Compound	System	Theory	Remark	Result
H-terminated Ge(001)-(2×1) under −3.0% in-plane strain	reaction H* + H* → H2(g) (recombinative desorption) at the two atoms of one dimer (Ge-H and Ge-H), lateral cell area of 2.41 nm²	RPBE//r²SCAN+rVV10	r2SCAN+rVV10 missed its lab check on barriers	activation energy 1.99 eV; E<sub>b</sub>,rev referenced to the adsorbed products 1.15 eV
disordered RuO2 layer on Ru(0001), with 3.8 OH per nm² (a model of ruthenium's native oxide)	reaction O-H* + RuO4 → O* and (RuO4·H)*, 1.57 nm² cell	r²SCAN+rVV10	this method missed its lab check on barriers; a structure isn't fully relaxed; includes a rearrangement of the surface; its electronic state is in doubt; one patch of a glass that a learned potential made; other bonds change too	reaction barrier from the adsorbed state 1.01 eV
AlN(0001), with NH2 on three in four of the top Al atoms and NH3 on the rest, carrying the product of Ru(tmm)(CO)3 → Ru(tmm)(CO)2* + CO	reaction Ru(tmm)(CO)2* + H2 → Ru(tmm)(CO)(H2)* + CO, slab cell with a surface area of 1.00 nm²	ωB97M-V//r²SCAN+rVV10	not checked against measurements; the adsorbed and transition states count from slightly different forms of the surface; the polar slab has an unscreened field; the precursor's own reaction is doubtful; the reference surface relaxed to a lower form	reaction barrier from the adsorbed state 2.24 eV
Ta(110) with 0.8×10¹⁴ cm⁻² Cl adsorbed on the terrace	etch step *TaCl3 + *Cl → TaCl4(g) (the Ta is an adatom, and takes Cl from the terrace), A = 1.23 nm² per surface cell	rev-vdW-DF2//r²SCAN+rVV10	not checked against measurements; a higher saddle may lie on the way; its electronic state is in doubt	activation energy 0.75 eV; reverse barrier height referenced to the adsorbed products 0.04 eV
adsorbate-free W(110)	reaction Ru(dmbd)(CO)3 → Ru(dmbd)(CO)2* + CO* (dissociative adsorption; dmbd = 2,3-dimethylbutadiene), lateral cell area of 1.13 nm²	rev-vdW-DF2//r²SCAN+rVV10	r2SCAN+rVV10 missed its lab check on barriers	energy barrier measured from the adsorbed state 0.69 eV; E<sub>TS</sub> relative to separated reactants -4.26 eV; reverse activation barrier E<sub>a</sub>(rev) 0.35 eV
H-terminated Si(100)-(2×1), one H per dimer atom	etch step (*Ge)(*Si)(*SiH)SiF + HF(g) + H2O(g) → (*Ge)(*Si)SiF2 + *SiH2 + H2O(g) (HF breaking the Si-Si dimer bond, with H2O as the proton's relay; Ge in place of one of the site's Si neighbours), A = 1.18 nm² per surface cell	ωB97M-V//r²SCAN+rVV10	r2SCAN+rVV10 missed its lab check on barriers	energy barrier from the adsorbed state 1.11 eV; transition state energy with respect to the separated reactants 0.35 eV; reverse barrier height referenced to the adsorbed products 2.22 eV
bare C54-TiSi2(001)	etch step HCl(g) → Cl (on 1 Ti) + H (on 1 Si and 1 Ti) (HCl breaking its H-Cl bond), A = 1.57 nm² per surface cell	r²SCAN+rVV10	not checked against measurements; the surface is metastable, as it has a lower form	energy barrier from the adsorbed state 0.01 eV; transition state energy with respect to the separated reactants -0.53 eV; barrier height for the reverse reaction 1.51 eV
clean copper (111) surface	reaction MoCl5 → MoCl4* + Cl* at a full inhibitor layer of acetic acid (bound by AcOH → C2H3O2* + ½ H2; 6.7 per nm²), slab cell with a surface area of 1.48 nm²	r²SCAN+rVV10	not checked against measurements; the adsorbed precursor is ionized, so this holds only at about one per cell; the inhibitors move aside, over an unknown barrier	reaction barrier from the adsorbed state 1.17 eV
otherwise uncovered Si(001)-2×1 surface, one P atom buried just below the reacting site	reaction PH2* → PH* + H* (decomposition of an adsorbed fragment; the group's H moves to a surface Si atom that is two bonds from its site, and its P atom bonds to a surface Si atom that is two bonds from its site) at the two atoms of one dimer (Si-PH2 and Si-H), lateral cell area of 2.36 nm²	HSE06-D3(BJ)//r²SCAN+rVV10	r2SCAN+rVV10 missed its lab check on barriers; a bare dimer is flat rather than buckled in some state	activation energy 0.87 eV; reverse activation barrier E<sub>a</sub>(rev) 0.90 eV
otherwise clean Si(001)-2×1 with one Ge atom substituted at the nearest equivalent top-layer site that is not bonded to the site	reaction BH2* → BH* + H* (decomposition of an adsorbed fragment; the group's H moves to a surface Si atom that is three or more bonds from its site, and its B atom bonds to a surface Si atom that is two bonds from its site) at the two atoms of one dimer (Si-BH2 and Si-H), lateral cell area of 2.36 nm²	RPBE//r²SCAN+rVV10	r2SCAN+rVV10 missed its lab check on barriers; a bare dimer is flat rather than buckled in some state; a spin crossing wasn't calculated; a structure isn't fully relaxed; the surface rearranged as it relaxed	activation energy 1.87 eV; reverse activation barrier E<sub>a</sub>(rev) 2.13 eV
H-covered GaN(0001)	reaction In(CH3)3(g) + H* → In(CH3)2* + CH4(g) (exchange with a surface group; the molecule's C atom bonds to the surface group's H atom, and the rest of the molecule stays on the surface) at a surface Ga atom, H on three top atoms in four, 1.05 nm² cell	r²SCAN+rVV10	not checked against measurements; other bonds change too	energy barrier measured from the start of the path 2.51 eV; E<sub>TS</sub> relative to separated reactants 0.69 eV
amorphous Si<sub>3</sub>N<sub>4</sub>, surface groups: 4.3 NH<sub>2</sub>/nm² + 4.3 NH/nm²	reaction N-H* + SiMe3(NHSiMe3) → N-SiMe3* + SiMe3(NH2) (SiMe3(NHSiMe3) = hexamethyldisilazane), slab cell with a surface area of 1.16 nm²	r²SCAN+rVV10	this method missed its lab check on barriers; its edge-sharing tetrahedra may be unusually reactive; one patch of a glass that a learned potential made; the slab has a lower form	reaction barrier from the adsorbed state 1.75 eV; E<sub>TS</sub> relative to the separated reactants 0.94 eV
otherwise H-covered diamond(111)	reaction CH3* → CH2* + H* (decomposition of an adsorbed fragment; the group's H moves to a surface C atom that is two bonds from its site) at two neighbouring top atoms (C-CH3 and bare C), 0.88 nm² cell	RPBE//r²SCAN+rVV10	r2SCAN+rVV10 missed its lab check on barriers	activation energy 1.16 eV; reverse activation barrier E<sub>a</sub>,r 1.05 eV
hydroxylated m-HfO<sub>2</sub>(-111) (2.3 terminal OH nm⁻², 2.3 bridging OH nm⁻²)	reaction O-H* + O-Hf(C5H5)(NMe2)2* → (O)2Hf(C5H5)(NMe2)* + HNMe2 (later ligand exchange; following O-H* + HfCp(NMe2)3 → O-Hf(C5H5)(NMe2)2* + HNMe2; the grafted Hf is bonded to two O of the surface), lateral cell area of 1.31 nm²	ωB97M-V//r²SCAN+rVV10	r2SCAN+rVV10 missed its lab check on barriers; a higher saddle may lie on the way	activation energy 1.08 eV; E<sub>b</sub>,rev referenced to the adsorbed products 0.68 eV; overall reaction barrier, maximum energy rise from any state to a subsequent state, including product desorption 1.08 eV
clean Si<sub>0.25</sub>Ge<sub>0.75</sub>(001) surface with (2×1) periodicity	reaction SiH3CH3(g) → SiH2CH3* + H* (dissociative adsorption) at the two atoms of one dimer (bare Si and bare Si), lateral cell area of 2.51 nm²	RPBE//r²SCAN+rVV10	r2SCAN+rVV10 missed its lab check on barriers; one random arrangement of the alloy	energy barrier measured from the adsorbed state 0.18 eV; E<sub>TS</sub> relative to separated reactants 0.35 eV; reverse activation barrier E<sub>a</sub>(rev) 1.90 eV; effective energy barrier (largest climb from any state to any later state on the path) 0.35 eV
amorphous Al<sub>2</sub>O<sub>3</sub> film surface with an areal OH density of 7.2/nm²	reaction HfCp2Cl2 → Hf(C5H5)2Cl* + Cl* (HfCp2Cl2 = dichlorobis(cyclopentadienyl)hafnium), slab cell with a surface area of 1.11 nm²	optB88-vdW//r²SCAN+rVV10	r2SCAN+rVV10 missed its lab check on barriers; one patch of a glass that a learned potential made; the slab has a lower form	reaction barrier from the adsorbed state 0.17 eV; E<sub>TS</sub> relative to the separated reactants -1.32 eV